First-principles data

Calculations on the initial uptake of dicarbonyl(methylcyclopentadienyl)(nitrosyl)molybdenum after the inhibitor acetylacetone (enol) (100 Pa; a full layer wherever it stays) on clean Mo(110) compared with amorphous SiO₂ with an OH density of 4.1 nm⁻² (precursor at 10 Pa) with transition-state theory on optB88-vdW//r²SCAN+rVV10 (no better than guessing on published processes) (remark: r2SCAN+rVV10 missed its lab check on sticking probabilities; first steps on ideal surfaces, not a film's selectivity; one patch of a glass that a learned potential made; the limits are for a further step that takes 1 s or no time; the slab has a lower form; this approach missed its lab check on selectivity; uptake on Mo(110) is rough) yield a lower bound on the orders of magnitude by which uptake is faster on Mo(110) than on SiO₂ at 150 °C of -28.1 and an upper limit of log10 of the uptake rate on Mo(110) over that on SiO₂ at 150 °C of -17.1.